Simulation summary

[HSE] N vacancy plus H close to the interface between Al2O3 and the (0001) face of GaN, 4.1 Å into the GaN from interface 1, the Ga face, (0001), of GaN against Al2O3 (remark: one site in one model; not checked against measurements): H binding energy at fixed charge state q = +1 (free-atom reference, positive = bound) = 1.36 eV, H binding energy at fixed charge state q = 0 (free-atom reference, positive = bound) = 2.33 eV, H binding energy relative to the gas-phase atom (positive when bound, electron chemical potential at the GaN CBM) = 2.14 eV
[HSE] Al on Ga's site with added H near the interface of amorphous Al2O3 on β-Ga2O3(-201), 0.5 Å into the β-Ga2O3 from interface 1 (remark: one site in one model; not checked against measurements): binding energy (positive if bound) relative to a free H atom (Fermi level at the VBM of β-Ga2O3) = 5.51 eV, binding energy (positive if bound) relative to a free H atom (Fermi level at mid-gap of β-Ga2O3) = 3.42 eV, binding energy (positive if bound) relative to a free H atom (Fermi level at the CBM of β-Ga2O3) = 1.32 eV
[HSE] Si dangling bond (backed by two C and one O) with added H near the interface of SiO2 on 3C-SiC(001), 0.8 Å into the 3C-SiC from interface 2 (remark: one site in one model; a lower structure may be missing; this method missed its lab check): H binding energy at fixed charge state q = 0 (free-atom reference, positive = bound) = 3.39 eV, binding energy (positive if bound) relative to a free H atom (Fermi level at the VBM of 3C-SiC) = 1.53 eV, binding energy (positive if bound) relative to a free H atom (Fermi level at mid-gap of 3C-SiC) = 2.65 eV, binding energy (positive if bound) relative to a free H atom (Fermi level at the CBM of 3C-SiC) = 3.39 eV
[HISS] defect complex of C_O and H near the interface of amorphous HfO2 on amorphous InGaZnO4, 6.7 Å into the amorphous InGaZnO4 from interface 1 (remark: one site in one model; includes a wider rearrangement of the stack; an unsure charge correction; not checked against measurements): energy released on binding a free H atom, with the Fermi level at the conduction-band minimum of amorphous InGaZnO4 = 4.17 eV
[r²SCAN] defect complex of C_O and H near the interface of amorphous Al2O3 on amorphous InGaZnO4, 0.1 Å into the amorphous InGaZnO4 from interface 2 (remark: one site in one model; includes a wider rearrangement of the stack; an unsure charge correction; its depth differs with its charge; not checked against measurements): H binding energy at fixed charge state q = +4 (free-atom reference, positive = bound) = 1.82 eV, H binding energy at fixed charge state q = +2 (free-atom reference, positive = bound) = 2.89 eV